DFT results

Compound	System	Method	C-Sc separation at the saddle point (bond formed in the reaction) [angstrom]	Al-F separation at the saddle point (bond formed in the reaction) [angstrom]	Al-C separation at the saddle point (bond broken in the reaction) [angstrom]	r‡(F-Sc), shorter of two cleaved bonds [angstrom]	F–Sc distance at the saddle point, longer of two bonds broken by the reaction [angstrom]	Lower bound on the imaginary-mode wavenumber of the transition state [cm^-1]
ScF3(100) at its fivefold site	ligand transfer F* + AlCl(CH3)2 → CH3* + AlFCl(CH3), which hands CH3 to a top Sc atom (originally bonded to 5 F; already with 2 CH3 in place of as many F), 1.62 nm² cell	r2SCAN+rVV10	2.26	1.79	2.95	2.10	3.06	56